Simulation summary

Calculations on Mg2La2Ag3AuIn2 in C2 with DFT-r2SCAN yield a mean distance from the In site to its 8 nearest neighbours of 2.944 Å.